{"formula": "Fe3Pt12Cu", "sg": "P4/mmm", "xc": "SevenNet-0 (machine-learned potential)", "remark": "not the ground state", "elastic constant C44 [GPa]": 76.88, "Poisson's ratio from the Hill-averaged bulk and shear moduli": 0.394, "longitudinal acoustic velocity (polycrystalline average) [km s⁻¹]": 4.154, "polycrystalline shear wave velocity [km s⁻¹]": 1.738, "Debye temperature derived from elastic moduli [K]": 239.3}
{"formula": "Ti₃Ag₃Ir₂", "sg": "R3̄m, No. 166", "xc": "SevenNet-l3i5 (machine-learned potential)", "elastic constant C44 [GPa]": 33.86, "Poisson's ratio from the Hill-averaged bulk and shear moduli": 0.403, "longitudinal acoustic velocity (polycrystalline average) [km s⁻¹]": 4.545, "polycrystalline shear wave velocity [km s⁻¹]": 1.831, "Debye temperature derived from elastic moduli [K]": 244.0}
{"formula": "BaZn₇O₈", "sg": "P3m1, No. 156", "xc": "MACE-MPA-0 (machine-learned potential)", "elastic constant C44 [GPa]": 26.19, "Poisson's ratio from the Hill-averaged bulk and shear moduli": 0.375, "longitudinal acoustic velocity (polycrystalline average) [km s⁻¹]": 5.147, "polycrystalline shear wave velocity [km s⁻¹]": 2.303, "Debye temperature derived from elastic moduli [K]": 321.8}
{"formula": "Rb₂Ga₂PbSn", "sg": "P4mm, No. 99", "xc": "MACE-MPA-0 (machine-learned potential)", "elastic constant C44 [GPa]": 7.11, "Poisson's ratio from the Hill-averaged bulk and shear moduli": 0.256, "longitudinal acoustic velocity (polycrystalline average) [km s⁻¹]": 2.185, "polycrystalline shear wave velocity [km s⁻¹]": 1.252, "Debye temperature derived from elastic moduli [K]": 126.9}
{"formula": "B₇P₄Sb₃", "sg": "R3m, No. 160", "xc": "MACE-MPA-0 (machine-learned potential)", "elastic constant C44 [GPa]": 56.58, "Poisson's ratio from the Hill-averaged bulk and shear moduli": 0.311, "Vickers hardness HV from an empirical formula [GPa]": 8.903, "longitudinal acoustic velocity (polycrystalline average) [km s⁻¹]": 6.847, "polycrystalline shear wave velocity [km s⁻¹]": 3.587, "Debye temperature derived from elastic moduli [K]": 488.5}
{"formula": "PtNi₂CuAl₄", "sg": "P4mm, No. 99", "xc": "MACE-MPA-0 (machine-learned potential)", "elastic constant C44 [GPa]": 90.52, "Poisson's ratio from the Hill-averaged bulk and shear moduli": 0.367, "longitudinal acoustic velocity (polycrystalline average) [km s⁻¹]": 5.478, "polycrystalline shear wave velocity [km s⁻¹]": 2.513, "Debye temperature derived from elastic moduli [K]": 359.8}
{"formula": "RbFeF₆", "sg": "R3̄m, No. 166", "case": "on the lattice of RbRuF6", "xc": "DFT (PBEsol)", "elastic constant C44 [GPa]": 3.48, "largest local spin magnetic moment μ_spin [μ_B]": 2.359}
{"formula": "Hg₃Zn₅S₆Se₂", "sg": "P3m1, No. 156", "xc": "MACE-MPA-0 (machine-learned potential)", "elastic constant C44 [GPa]": 17.65, "Poisson's ratio from the Hill-averaged bulk and shear moduli": 0.333, "longitudinal acoustic velocity (polycrystalline average) [km s⁻¹]": 3.798, "polycrystalline shear wave velocity [km s⁻¹]": 1.902, "Debye temperature derived from elastic moduli [K]": 222.0}
{"formula": "NaTaF₆", "sg": "P4₂/mcm, No. 132", "xc": "PET-MAD-S 1.6 (machine-learned potential)", "elastic constant C44 [GPa]": 0.46, "Poisson's ratio from the Hill-averaged bulk and shear moduli": 0.436}
{"formula": "Mg₃Ga₂O₆", "sg": "R3m, No. 160", "xc": "SevenNet-l3i5 (machine-learned potential)", "elastic constant C44 [GPa]": 49.94, "Poisson's ratio from the Hill-averaged bulk and shear moduli": 0.350, "longitudinal acoustic velocity (polycrystalline average) [km s⁻¹]": 7.046, "polycrystalline shear wave velocity [km s⁻¹]": 3.381, "Debye temperature derived from elastic moduli [K]": 501.9}
{"formula": "Sn₂TiO₄", "sg": "P4₂/mbc, No. 135", "xc": "MACE-MPA-0 (machine-learned potential)", "remark": "doubtful: the cell is unstable against strain in DFT", "elastic constant C44 [GPa]": 19.36, "Poisson's ratio from the Hill-averaged bulk and shear moduli": 0.402}
{"formula": "Co₄NiAl₅", "sg": "P4/mmm, No. 123", "xc": "PET-OMat-S (machine-learned potential)", "elastic constant C44 [GPa]": 134.8, "Poisson's ratio from the Hill-averaged bulk and shear moduli": 0.290, "longitudinal acoustic velocity (polycrystalline average) [km s⁻¹]": 6.799, "polycrystalline shear wave velocity [km s⁻¹]": 3.697, "Debye temperature derived from elastic moduli [K]": 541.0}
{"formula": "CsIF₆", "sg": "R3̄, No. 148", "xc": "PET-MAD-S 1.6 (machine-learned potential)", "elastic constant C44 [GPa]": 4.67, "Poisson's ratio from the Hill-averaged bulk and shear moduli": 0.242, "longitudinal acoustic velocity (polycrystalline average) [km s⁻¹]": 2.476, "polycrystalline shear wave velocity [km s⁻¹]": 1.444, "Debye temperature derived from elastic moduli [K]": 179.4}
{"formula": "HfZr₅O₆", "sg": "P6̄2m, No. 189", "xc": "DFT (PBEsol)", "elastic constant C44 [GPa]": 141.5, "Poisson's ratio from the Hill-averaged bulk and shear moduli": 0.254, "longitudinal acoustic velocity (polycrystalline average) [km s⁻¹]": 6.914, "polycrystalline shear wave velocity [km s⁻¹]": 3.971, "Debye temperature derived from elastic moduli [K]": 565.1}
{"formula": "RuGe4", "sg": "P3121", "xc": "SevenNet-0 (machine-learned potential)", "elastic constant C44 [GPa]": 13.09, "Poisson's ratio from the Hill-averaged bulk and shear moduli": 0.445, "longitudinal acoustic velocity (polycrystalline average) [km s⁻¹]": 3.832, "polycrystalline shear wave velocity [km s⁻¹]": 1.211, "Debye temperature derived from elastic moduli [K]": 157.5}
{"formula": "TiMoPbC", "sg": "P63mc", "xc": "PET-OMat-S (machine-learned potential)", "elastic constant C44 [GPa]": 50.04, "Poisson's ratio from the Hill-averaged bulk and shear moduli": 0.304, "longitudinal acoustic velocity (polycrystalline average) [km s⁻¹]": 4.525, "polycrystalline shear wave velocity [km s⁻¹]": 2.401, "Debye temperature derived from elastic moduli [K]": 319.0}